Computed values

harmonic transition-state theory on rev-vdW-DF2 run on SiH3N(C(CH3)(NCH(CH3)2))(CH(CH3)2)* decomposition to SiH3* and iPr-amd* on CoSi2(110) with Co/Si termination, iPr-amd: N,N'-diisopropylacetamidinate (remark: this method missed its lab check on barriers; a lower, chelated state may have been missed; the path may rise further; it probably has a faster way to split; only an estimate, as no saddle converged) finished: lg(k_fwd/s⁻¹) at 200 °C = 12.4, lg(k_fwd/s⁻¹) at 300 °C = 12.4, lg(k_fwd/s⁻¹) at 400 °C = 12.4
hybrid DFT (HSE06) run on O on C's site near the interface of SiO2 on the polar faces of 4H-SiC, 4.2 Å into the 4H-SiC from interface 1, the Si face, (0001), of 4H-SiC against SiO2 (remark: one site in one model; this method missed its lab check) finished: (+2/+1) charge transition level above the VBM of 4H-SiC = 1.78 eV, (+1/0) charge transition level above the VBM of 4H-SiC = 2.26 eV